First-principles data

clean Al(111), C atom (in C3H9Pt; bonded to 3 H and Pt; C-Pt 2.13 Å; one of 2 alike) of reacted Pt(MeCp)Me3 (split into C3H9Pt (on Al) and C6H7 (on Al)), coverage 0.91 per nm² / PBEsol ΔSCF on r2SCAN+rVV10 geometries (remark: its lab check passed, but had no case like this; other products may be lower) / C 1s BE (vs. EF, one-point calibration to experiment): 283.56 eV
Si(111) with CH3 chemisorbed on all top-layer Si atoms, one per atom, surface C atom (bonded to 3 H, and to F of the adsorbate; 2.6 Å above the adsorbate-free surface's top heavy atom) beside reacted F2 (split into CH3F (with CH3 from the slab, with no bond to the surface) and F (on Si)), coverage 0.87 per nm² / HSE06 ΔSCF on r2SCAN+rVV10 geometries (remark: other products may be lower) / C 1s core-level binding energy (CLBE, from the surface's pre-adsorption vacuum level, aligned to one measured peak): 291.93 eV
hydroxylated m-HfO2(-111) with 2.3 terminal OH, 2.3 bridging OH and 2.3 H2O per nm², C atom (bonded to 3 H and N; one of 4 alike) of intact adsorbed Hf(NEtMe)4, coverage 0.76 per nm² / r2SCAN ΔSCF on r2SCAN+rVV10 geometries (remark: its lab check passed, but had no case like this; at best metastable, as a reacted form is lower; a bond of the surface opens) / C 1s core-level binding energy (CLBE, from the surface's pre-adsorption vacuum level, aligned to one measured peak): 289.94 eV
clean α-Al2O3(1-102), C atom (bonded to H and 2 C; one of 5 alike) of intact adsorbed aniline, coverage 0.82 per nm² / r2SCAN ΔSCF on r2SCAN+rVV10 geometries / C 1s core-level binding energy (CLBE, from the surface's pre-adsorption vacuum level, aligned to one measured peak): 290.24 eV
bare C54-TiSi2(001), C atom (bonded to 3 H and F) of intact adsorbed CH3F, coverage 0.64 per nm² / r2SCAN ΔSCF on r2SCAN+rVV10 geometries (remark: its lab check passed, but had no case like this; the thin slab distorts; the surface is metastable, as it has a lower form) / C 1s BE (vs. EF, one-point calibration to experiment): 287.60 eV
(101) surface of α-cristobalite SiO2 with a single-silanol density of 4.9 nm⁻², C atom (in C4H10BO2; bonded to 3 H and C; one of 2 alike) of the adsorbed product of the step O-H* + B(OEt)3 → O-B(OEt)2* + EtOH, coverage 0.61 per nm² / r2SCAN ΔSCF on r2SCAN+rVV10 geometries (remark: its lab check passed, but had no case like this; the product may have lower forms) / C 1s core-level binding energy (CLBE, from the surface's pre-adsorption vacuum level, aligned to one measured peak): 290.31 eV
amorphous Ta2O5 with 4.7 OH per nm², C atom (in C12H29N3Ta; bonded to N and 3 C) of the adsorbed product of the step O-H* + Ta(NtBu)(NEt2)3 → O-Ta(NtBu)(NEt2)2* + HNEt2, coverage 0.79 per nm² / r2SCAN ΔSCF on r2SCAN+rVV10 geometries (remark: its lab check passed, but had no case like this; one small patch, and a learned potential made the glass; the surface is metastable, as it has a lower form; the product may have lower forms) / C 1s core-level binding energy (CLBE, from the surface's pre-adsorption vacuum level, aligned to one measured peak): 289.85 eV
hydroxylated m-ZrO2(001) slab with 7.5 bridge-bonded OH per nm² of surface, C atom (in C6H18HfN3; bonded to 3 H and N; one of 6 alike) of the adsorbed product of the step O-H* + Hf(NMe2)4 → O-Hf(NMe2)3* + HNMe2, coverage 0.93 per nm² / HSE06 ΔSCF on r2SCAN+rVV10 geometries (remark: its lab check passed, but had no case like this; the product may have lower forms) / C 1s core-level binding energy (CLBE, from the surface's pre-adsorption vacuum level, aligned to one measured peak): 290.35 eV
amorphous InGaZnO4 with 6.9 OH per nm², C atom (in C12H29N3Ta; bonded to 2 H, N and C; one of 4 alike) of the adsorbed product of the step O-H* + Ta(NtBu)(NEt2)3 → O-Ta(NtBu)(NEt2)2* + HNEt2, coverage 0.86 per nm² / HSE06 ΔSCF on r2SCAN+rVV10 geometries (remark: its lab check passed, but had no case like this; one small patch, and a learned potential made the glass; the surface is metastable, as it has a lower form; the product may have lower forms) / C 1s core-level binding energy (CLBE, from the surface's pre-adsorption vacuum level, aligned to one measured peak): 290.33 eV
hydrogen-free diamond(100) (2×1) symmetric-dimer surface, surface C atom (bonded to 3 C, and to Si of the adsorbate; 0.1 Å above the adsorbate-free surface's top heavy atom) beside reacted SiH4 (split into SiH3 (on C) and H (on C)), coverage 0.99 per nm² / HSE06 ΔSCF on r2SCAN+rVV10 geometries (remark: its lab check passed, but had no case like this; other products may be lower) / C 1s core-level binding energy (CLBE, from the surface's pre-adsorption vacuum level, aligned to one measured peak): 290.22 eV / EB(C 1s) − EB(substrate C 1s): -0.78 eV
adsorbate-free β-Si3N4(0001), C atom (in CHF; bonded to H and F, and to N of the surface) of reacted CHF3 (split into CHF (on N) and 2 × F (on Si)), coverage 0.67 per nm² / PBEsol ΔSCF on r2SCAN+rVV10 geometries (remark: its lab check passed, but had no case like this; the surface is metastable, as it has a lower form; other products may be lower; less sure, as electrons probably drifted into a level that the hole pulls down) / C 1s core-level binding energy (CLBE, from the surface's pre-adsorption vacuum level, aligned to one measured peak): 293.85 eV
4H-SiC(0001), with one OH on each top Si atom, C atom (in C6H18N3Ti; bonded to 3 H and N; one of 6 alike) of the adsorbed product of the step O-H* + Ti(NMe2)4 → O-Ti(NMe2)3* + HNMe2, coverage 1.02 per nm² / PBEsol ΔSCF on r2SCAN+rVV10 geometries (remark: its lab check passed, but had no case like this; an idealized termination; the product may have lower forms) / C 1s core-level binding energy (CLBE, from the surface's pre-adsorption vacuum level, aligned to one measured peak): 290.42 eV / EB(C 1s) − EB(substrate C 1s): 2.55 eV
pristine In0.5Ga0.5As(110), C atom (bonded to 3 F and C; one of 2 alike) of intact adsorbed hexafluoroacetylacetone (enol), coverage 0.69 per nm² / PBEsol ΔSCF on r2SCAN+rVV10 geometries (remark: its lab check passed, but had no case like this; the alloy is an ordered stand-in; less sure, as electrons probably drifted into a level that the hole pulls down) / C 1s core-level binding energy (CLBE, from the surface's pre-adsorption vacuum level, aligned to one measured peak): 296.42 eV
pristine Cu2O(111), C atom (bonded to 2 H, O and C) of intact adsorbed EtOH, coverage 0.81 per nm² / PBEsol ΔSCF on r2SCAN+rVV10 geometries (remark: its lab check passed, but had no case like this; another termination may be more stable; the surface is metastable, as it has a lower form; includes a rearrangement of the slab; less sure, as electrons probably drifted into a level that the hole pulls down) / C 1s core-level binding energy (CLBE, from the surface's pre-adsorption vacuum level, aligned to one measured peak): 292.06 eV
Ge(100)-(2×1):H with H–Ge–Ge–H dimers, C atom (in C2H6Ga; bonded to 3 H and Ga; one of 2 alike) of reacted GaMe3 (split into C2H6Ga (on Ge) and CH3 (on Ge)), coverage 0.78 per nm² / PBEsol ΔSCF on r2SCAN+rVV10 geometries (remark: its lab check passed, but had no case like this; other products may be lower) / C 1s core-level binding energy (CLBE, from the surface's pre-adsorption vacuum level, aligned to one measured peak): 288.64 eV
(OH + H)/Si0.5Ge0.5(100) (Si–OH and Ge–H on each dimer, alternate sides of the row), C atom (in CH3; bonded to 3 H, and to Si of the surface) of reacted AlMe3 (split into C2H7AlO (with OH from the slab, with no bond to the surface) and CH3 (on Si)), coverage 0.82 per nm² / r2SCAN ΔSCF on r2SCAN+rVV10 geometries (remark: its lab check passed, but had no case like this; one random arrangement of the alloy; other products may be lower) / C 1s core-level binding energy (CLBE, from the surface's pre-adsorption vacuum level, aligned to one measured peak): 288.54 eV
clean Ru(0001), C atom (bonded to 3 H and C; one of 9 alike) of intact adsorbed Ta(NtBu)(NEt2)3, coverage 0.63 per nm² / r2SCAN ΔSCF on r2SCAN+rVV10 geometries (remark: its lab check passed, but had no case like this; a charge-transfer final state, so the main line may lie higher) / C 1s BE (vs. EF, one-point calibration to experiment): 285.15 eV
hydroxylated anatase TiO2(001) at a terminal OH coverage of 4.7 nm⁻², C atom (in C2H6Al; bonded to 3 H and Al; C-Al 1.97 Å) of the adsorbed product of the step O-H* + AlMe3 → O-AlMe2* + CH4, coverage 0.78 per nm² / HSE06 ΔSCF on r2SCAN+rVV10 geometries (remark: its lab check passed, but had no case like this; the real surface's full reconstruction is left out; the product may have lower forms) / C 1s core-level binding energy (CLBE, from the surface's pre-adsorption vacuum level, aligned to one measured peak): 288.41 eV
bare W(110), C atom (bonded to H, 2 C and Ru; one of 5 alike) of intact adsorbed RuCpEt(CO)2, coverage 0.88 per nm² / PBEsol ΔSCF on r2SCAN+rVV10 geometries (remark: its lab check passed, but had no case like this; a charge-transfer final state, so the main line may lie higher) / C 1s BE (vs. EF, one-point calibration to experiment): 284.99 eV
bare Ir(111), C atom (bonded to 3 H and C; C-C 1.49 Å; one of 4 alike) of intact adsorbed Ir(acac)3, coverage 0.63 per nm² / RPBE ΔSCF on r2SCAN+rVV10 geometries (remark: its lab check passed, but had no case like this) / C 1s BE (vs. EF, one-point calibration to experiment): 284.83 eV
clean Mo(110), C atom (bonded to 2 H, N and C; C-N 1.46 Å, C-C 1.53 Å; one of 2 alike) of intact adsorbed Hf(NEt2)4, coverage 0.65 per nm² / PBEsol ΔSCF on r2SCAN+rVV10 geometries (remark: its lab check passed, but had no case like this; the hole is probably overscreened in this small cell; a charge-transfer final state, so the main line may lie higher) / C 1s BE (vs. EF, one-point calibration to experiment): 286.13 eV
clean NiSi(010) slab (Miller indices referred to the Pnma cell with b shortest), C atom (bonded to 3 H and N; one of 8 alike) of intact adsorbed Hf(NMe2)4, coverage 0.44 per nm² / PBEsol ΔSCF on r2SCAN+rVV10 geometries (remark: its lab check passed, but had no case like this; the thin slab distorts; the surface is metastable, as it has a lower form; partly dissociated, with a bond stretched by over 18%; a charge-transfer final state, so the main line may lie higher) / C 1s BE (vs. EF, one-point calibration to experiment): 286.00 eV
clean bixbyite In2O3(111) surface, C atom (bonded to 2 H, O and C) of intact adsorbed EtOH, coverage 0.56 per nm² / PBEsol ΔSCF on r2SCAN+rVV10 geometries / C 1s core-level binding energy (CLBE, from the surface's pre-adsorption vacuum level, aligned to one measured peak): 292.02 eV
hydroxylated cubic bixbyite Y2O3(111) (3.1 bridging OH/nm²), C atom (in C5H7O2; bonded to H and 2 C) of reacted acetylacetone (enol) (split into C5H7O2 (on Y) and H (on O)), coverage 0.52 per nm² / HSE06 ΔSCF on r2SCAN+rVV10 geometries (remark: its lab check passed, but had no case like this; other products may be lower) / C 1s core-level binding energy (CLBE, from the surface's pre-adsorption vacuum level, aligned to one measured peak): 288.60 eV